Simulation summary

Formula, Space group, Method, Result
CsCdAsO4, P21/m, r²SCAN with spin–orbit coupling, spin splitting ΔE_VB 0.00 meV; valence-band linear Rashba/Dresselhaus spin-splitting coefficient 0.00 eV Å; conduction-band spin splitting 0.00 meV; coefficient α of the linear-in-k spin splitting in the conduction band 0.00 eV Å
LiAm₃TaO₆, R3̄c, r²SCAN shifted to the HSE06 gap, computed blueshift of the absorption onset from the bandgap 0.08 eV; photon energy at which the direct absorption coefficient reaches 10 μm⁻¹ 1.65 eV; α_dir(589 nm) 36 per μm; η_max of an ideal 0.5 μm thick solar cell (direct transitions only) 30.1 %
V5Cr6Al, Immm, r2SCAN, Al-site V_zz -0.12 ×10²¹ V/m²; EFG asymmetry parameter η at the Al site 1; Al quadrupolar coupling magnitude 0.421 MHz; frequency of the uppermost Al NQR line 0.112 MHz
AgZnIn, P4/nmm, r2SCAN, imaginary part of the dielectric constant due to interband transitions at 3 eV 8.5; imaginary part of the dielectric constant due to interband transitions at 5 eV 1.5
PtP2O6F2, P-3, r²SCAN+rVV10, ratio of bulk to shear moduli (K/G) 1.22; longitudinal sound velocity v_L 3.93 km s⁻¹; shear wave velocity 2.46 km s⁻¹; average sound speed v_avg 2.71 km s⁻¹; Debye temp. 349 K; glass limit of κ_lat 0.92 W/m-K
Sc₄AgAuGa₂, R3̄m, r2SCAN, density of states at the Fermi energy 0.53 per eV per atom
Ba12PdPt5, C2/m, r²SCAN+rVV10, per-atom electron population of the occupied Ba(5p) states 6.0; centre of gravity of the occupied Ba 5p states with respect to the Fermi energy -14.14 eV; per-atom electron population of the occupied Pd(4d) states 9.7; centre of gravity of the occupied Pd 4d states with respect to the Fermi energy -2.88 eV; per-atom electron population of the occupied Pt(5d) states 9.5; centre of gravity of the occupied Pt 5d states with respect to the Fermi energy -2.99 eV
CoRuGaGe, F-43m, r2SCAN, E_f -0.1 eV/atom
TlLa₂NpO₈, P2/m, r2SCAN, Tl-site V_zz -91.5 ×10²¹ V/m²; EFG asymmetry parameter η at the Tl site 0.17; La-site V_zz 7.47 ×10²¹ V/m²; EFG asymmetry parameter η at the La site 0.58; La quadrupolar coupling magnitude 37.2 MHz; frequency of the uppermost La NQR line 7.69 MHz
Ba3CaNp2O9, C2/m, r2SCAN, Np–O nearest-neighbor distance 2.08 Å; Ca–O nearest-neighbor distance 2.28 Å; Ba–O nearest-neighbor distance 2.89 Å
Sc₂SeSBr₂, Pmm2, r²SCAN+rVV10, electron effective mass m* 1.50 m0
Sc₆RhIn₅, Cmmm, r2SCAN, Sc–Rh nearest-neighbor distance 2.85 Å; Sc–In nearest-neighbor distance 2.94 Å